optB86b-vdW run on tetradymite-type Bi2Te2Se, -1.5% uniaxial deformation along [1-100] finished: volume = 32.5 Å³/atom
DFT-PBEsol run on K3Na3H4F2 [Cm, no. 8] finished: volume = 17.2 Å³/atom